DFT results

H scission step SiHOC(CF3)(CHC(CF3)(O))* → SiOC(CF3)(CHC(CF3)(O))* + H* on the (211) facet of Ir was studied in optB88-vdW//rev-vdW-DF2 (remark: not checked against measurements), where its ΔE_rxn (species adsorbed separately) equals -1.11 eV.

O-vacancy defect in an a-In-Zn-O film composition of In:Zn = 5:1 (atomic) (mean over samples) was studied in HSE06 + transition-state theory with r2SCAN prefactors (remark: a learned potential made the glass; not checked against measurements), where its activation energy for defect diffusion (charge +2, 100–400 °C) equals 1.15 eV.

the gas-phase ligand-transfer reaction leading from TaF5 + Al(N(CH3)2)3 to Ta(N(CH3)2)F4 + Al(N(CH3)2)2F was studied in ωB97M-V//ωB97X-D3(BJ) (remark: not checked against measurements), where its reaction enthalpy ΔH_r (298 K) equals -52.8 kJ mol⁻¹, its ΔG of reaction at 100 °C and 1 bar equals -65.5 kJ mol⁻¹, its ΔG of reaction at 200 °C and 1 bar equals -68.6 kJ mol⁻¹, its ΔG of reaction at 300 °C and 1 bar equals -71.7 kJ mol⁻¹ and its ΔG of reaction at 400 °C and 1 bar equals -74.8 kJ mol⁻¹.

Within r2SCAN on HSE06 geometries, the (Ge_Al + V_Al) complex in alpha-Al2O3 (charge -1, spin 1/2, about C1 symmetry, nucleus: Al with 6 O at 1.86 to 1.94 Å, 1.89 Å from the atom with the most spin) is found to have a ²⁷Al quadrupolar coupling constant of -3.24 MHz and a N↑ − N↓ in the atom's Voronoi cell of -0.006 electrons.

orthorhombic TiSi2 (Fddd) (C54, lattice parameters b < a < c, under purely uniaxial tensile stress in the [001] direction) was studied in PBEsol (remark: the same calculation in r2SCAN missed its lab check; in r2SCAN an instability sets in before the peak), where its ideal tensile strength σ_ideal at the first Cauchy stress maximum equals 31.8 GPa.

Within transition-state theory on rev-vdW-DF2//r2SCAN+rVV10, the reaction PH3 → PH2* + H* (with the H going to the surface's O, opening one of the surface's Si-O bonds) on methyl-functionalized amorphous SiO2 (model of SiOCH) with 2.8 Si-CH3/nm² and 1.4 OH/nm² (in-plane cell area 1.45 nm², pressure of the gas 10 Pa) (remark: this method missed its lab check on sticking probabilities; a lower path may exist; one patch of a glass that a learned potential made; the product can fall back, so it assumes a further step that takes 1 s; the slab may have a lower form; with estimated vibrations) is found to have a base-10 logarithm of the per-site net rate in s⁻¹ at 150 °C, assuming no competing reactions of -30.4, a base-10 logarithm of the per-site net rate in s⁻¹ at 250 °C, assuming no competing reactions of -27.0, a base-10 logarithm of the per-site net rate in s⁻¹ at 350 °C, assuming no competing reactions of -24.8 and a base-10 logarithm of the per-site net rate in s⁻¹ at 450 °C, assuming no competing reactions of -23.1.

A Zn atom (bonded to 4 O; to 5 O without the defect; 3.58 Å from the defect) at an O vacancy holding two H (charge 0; as two H on metals; the missing O was bonded to 1 In, 1 Ga and 2 Zn; nearest metals Zn at 1.9 Å, Ga at 1.9 Å, Zn at 2.2 Å, In at 2.8 Å and Ga at 3.4 Å) in a-In–Ga–Zn–O with cation ratio In:Ga:Zn = 3:1:2 was studied in LAK on r2SCAN geometries (remark: such values missed their lab check; a learned potential made the glass), where its zinc-67 quadrupolar coupling C_Q equals 17.1 MHz.

orthorhombic SrPdIn2 (Cmcm) (r²SCAN geometry, a < c < b setting) was studied in PBEsol + Boltzmann transport with a constant mean free path (remark: the same calculation in r2SCAN missed its lab check), where its ordinary Hall coefficient R_0 at 295 K in a weak field parallel to a (negative for electron-like carriers) equals -2.57 ×10⁻¹⁰ m³/C, its weak-field ordinary Hall coefficient at 295 K with the magnetic field along the b axis equals 3.46 ×10⁻¹⁰ m³/C, its ordinary Hall coefficient R_0 in the low-field limit (T = 295 K, H ∥ c, negative for electrons) equals -0.058 ×10⁻¹⁰ m³/C and its ordinary R_H at 295 K (low-field limit, directional average, negative if electron-like) equals 0.279 ×10⁻¹⁰ m³/C.